AuCs2SbBr6 (P4/mmm) by PET-MAD-S 1.6 (machine-learned potential) (remark: without LO-TO splitting) → top optical phonon 149 cm-1
TiMoCo6 (P-6m2), -1.2% biaxial strain in the (0001) plane by DFT-PBEsol → volume 10.8 Å³/atom
magnesium cobalt oxide MgCoO2 (Pmc21), -0.75% equibiaxial strain in (001) by DFT-PBEsol → net moment 0.00 μB/atom
SnGeSi4 (P3m1) by PET-MAD-S 1.6 (machine-learned potential) → elastic constant C44 37.38 GPa, Poisson's ratio (Hill average) 0.260, Vickers hardness (empirical estimate) 6.344 GPa, longitudinal speed of sound in a polycrystal 5.928 km/s, transverse speed of sound in a polycrystal 3.378 km/s, elastic Debye temperature 394.1 K